{"formula": "hydroxylated monoclinic HfO2(001), with 7.6 bridging OH per nm², after replacing 7.6 OH per nm² by F", "case": "1.05 nm² cell", "xc": "r²SCAN+rVV10", "vacuum level shift relative to the unmodified surface, referenced to the electrostatic potential deep in the slab [eV]": 0.87}
{"formula": "silicon (110), monolayer hydrogen-terminated (one H per top Si atom), after 9.6 H per nm² are replaced by chlorine", "case": "1.25 nm² surface cell", "xc": "HSE06//r²SCAN+rVV10", "remark": "r2SCAN+rVV10 missed its lab check on level shifts", "vacuum level shift relative to the unmodified surface, referenced to the electrostatic potential deep in the slab [eV]": 1.33}